crystal, symmetry, system, theory, remark, magnetization M [μ_B/atom]
barium manganese phosphide BaMn2P2, -, "(101)-cut slab, with a thickness of about 11 Å", GGA-PBEsol, -, 0.74
lithium iron germanide LiFe6Ge4, "R-3m, No. 166", -, DFT-LDA, -, 0.84
L12 MnZn3(111) slab, "Pm-3m, No. 221", 8.8-Å-thick slab, GGA-PBE, not the ground state, 0.88
monoclinic NaNiO2(100) slab, -, 7.5-Å-thick slab, GGA-PBEsol, -, 0.25